{"formula": "Ba3AlN3", "sg": "P21/c", "xc": "r²SCAN+rVV10", "density [g cm⁻³]": 5.90, "signed distance to the hull of all other phases (positive above) [meV per atom]": 35, "atomisation energy per atom [eV atom⁻¹]": 4.51}
{"formula": "rock-salt ZrC", "sg": "Fm-3m", "xc": "DFT (LDA)", "density [g cm⁻³]": 6.86, "signed distance to the hull of all other phases (positive above) [meV per atom]": -60, "N(E_F) [per eV per atom]": 0.15, "expt.": "density = 6.56 g/cm³ (fcc)"}
{"formula": "tetragonal BeZnSiO4", "sg": "I-4", "xc": "DFT (r2SCAN)", "density [g cm⁻³]": 3.89, "signed distance to the hull of all other phases (positive above) [meV per atom]": 31, "atomisation energy per atom [eV atom⁻¹]": 5.65}
{"formula": "tetragonal Pa3BaN3Te", "sg": "P4/nmm", "xc": "DFT (r2SCAN)", "density [g cm⁻³]": 8.81, "signed distance to the hull of all other phases (positive above) [meV per atom]": 318, "atomisation energy per atom [eV atom⁻¹]": 6.28, "N(E_F) [per eV per atom]": 0.56}
{"formula": "Ti6BS13Cl", "sg": "R3", "xc": "HSE06+D3", "density [g cm⁻³]": 2.96, "signed distance to the hull of all other phases (positive above) [meV per atom]": 107}
{"formula": "monoclinic Sc11Te16", "sg": "C2/m", "xc": "r²SCAN+rVV10", "density [g cm⁻³]": 5.29, "signed distance to the hull of all other phases (positive above) [meV per atom]": 30, "atomisation energy per atom [eV atom⁻¹]": 4.62, "N(E_F) [per eV per atom]": 0.18}
{"formula": "rhombohedral Pt6Mn13Sb13", "sg": "R3", "xc": "DFT (r2SCAN)", "density [g cm⁻³]": 8.35, "signed distance to the hull of all other phases (positive above) [meV per atom]": 81, "atomisation energy per atom [eV atom⁻¹]": 3.77, "N(E_F) [per eV per atom]": 0.27}
{"formula": "orthorhombic Ni8Si16H", "sg": "Imm2", "case": "non-spin-polarized", "xc": "DFT (r2SCAN)", "density [g cm⁻³]": 4.79, "atomisation energy per atom [eV atom⁻¹]": 4.83, "N(E_F) [per eV per atom]": 0.282}
{"formula": "trigonal Ga2GeSe2", "sg": "P3m1", "xc": "r²SCAN+rVV10", "density [g cm⁻³]": 5.06, "signed distance to the hull of all other phases (positive above) [meV per atom]": 9, "atomisation energy per atom [eV atom⁻¹]": 3.64}
{"formula": "monoclinic ordered Ga0.5Al1.5O3", "sg": "Pc", "xc": "DFT (r2SCAN)", "density [g cm⁻³]": 4.67, "signed distance to the hull of all other phases (positive above) [meV per atom]": 12, "atomisation energy per atom [eV atom⁻¹]": 6.06}
{"formula": "tetragonal In4As3S", "sg": "I-42m", "xc": "r²SCAN+rVV10", "density [g cm⁻³]": 5.19, "signed distance to the hull of all other phases (positive above) [meV per atom]": 112, "atomisation energy per atom [eV atom⁻¹]": 3.19, "N(E_F) [per eV per atom]": 0.25}
{"formula": "orthorhombic NbLaO4", "sg": "Pbcn", "xc": "r²SCAN+rVV10", "density [g cm⁻³]": 5.67, "atomisation energy per atom [eV atom⁻¹]": 7.18, "expt.": "NbLaO4 (monoclinic, C2/c): density = 5.906 g/cm³ (powder, X-ray density, XRD unit cell)"}
{"formula": "orthorhombic La3NTe", "sg": "Pnma", "xc": "DFT-PBEsol", "density [g cm⁻³]": 7.23, "signed distance to the hull of all other phases (positive above) [meV per atom]": 26, "N(E_F) [per eV per atom]": 0.63}
{"formula": "bixbyite In2O3", "sg": "Ia-3", "xc": "DFT (r2SCAN)", "density [g cm⁻³]": 7.04, "signed distance to the hull of all other phases (positive above) [meV per atom]": -516, "atomisation energy per atom [eV atom⁻¹]": 4.50, "expt.": "density = 7.12 g/cm³ (bixbyite, theoretical density from X-ray cell), cohesive energy = 4.4626 eV per atom (cubic, 0 K)"}
{"formula": "orthorhombic Pd2LaK", "sg": "Pmmn", "xc": "DFT (r2SCAN)", "density [g cm⁻³]": 5.75, "signed distance to the hull of all other phases (positive above) [meV per atom]": 172, "atomisation energy per atom [eV atom⁻¹]": 3.72, "N(E_F) [per eV per atom]": 0.15}
{"formula": "trigonal In4Sb3Te", "sg": "P3m1", "xc": "r²SCAN+rVV10", "density [g cm⁻³]": 5.70, "signed distance to the hull of all other phases (positive above) [meV per atom]": 33, "atomisation energy per atom [eV atom⁻¹]": 2.91, "N(E_F) [per eV per atom]": 0.01}
{"formula": "monoclinic ZnNi3ZrMgSb3", "sg": "Cm", "xc": "r²SCAN+rVV10", "density [g cm⁻³]": 7.37, "signed distance to the hull of all other phases (positive above) [meV per atom]": 39, "atomisation energy per atom [eV atom⁻¹]": 4.13, "N(E_F) [per eV per atom]": 0.31}
{"formula": "ZrGeTe4", "sg": "Cmc21", "xc": "vdW-DF-cx", "density [g cm⁻³]": 6.51, "signed distance to the hull of all other phases (positive above) [meV per atom]": -4}
{"formula": "V", "sg": "Im-3m", "xc": "DFT (r2SCAN)", "density [g cm⁻³]": 6.38, "signed distance to the hull of all other phases (positive above) [meV per atom]": -1, "atomisation energy per atom [eV atom⁻¹]": 4.65, "N(E_F) [per eV per atom]": 1.67, "expt.": "density = 6.1 g/cm³ (bcc), cohesive energy = 5.3 eV per atom (0 K)"}
{"formula": "orthorhombic ZnSr2O3", "sg": "Immm", "xc": "DFT (r2SCAN)", "density [g cm⁻³]": 5.35, "signed distance to the hull of all other phases (positive above) [meV per atom]": 90, "atomisation energy per atom [eV atom⁻¹]": 4.70}
{"formula": "rhombohedral PbMgBaAs2", "sg": "R-3m", "xc": "rev-vdW-DF2", "density [g cm⁻³]": 5.85, "signed distance to the hull of all other phases (positive above) [meV per atom]": -1}
{"formula": "rhombohedral Hg7Ti6N3", "sg": "R-3m", "xc": "DFT (r2SCAN)", "density [g cm⁻³]": 10.73, "atomisation energy per atom [eV atom⁻¹]": 3.69, "N(E_F) [per eV per atom]": 0.532}
{"formula": "cubic OsRuTa2", "sg": "Fm-3m", "xc": "r²SCAN+rVV10", "density [g cm⁻³]": 17.18, "atomisation energy per atom [eV atom⁻¹]": 8.31, "N(E_F) [per eV per atom]": 0.816}
{"formula": "tetragonal Al8Co3MgO16", "sg": "P-4m2", "xc": "r²SCAN+U", "density [g cm⁻³]": 4.20, "signed distance to the hull of all other phases (positive above) [meV per atom]": 0}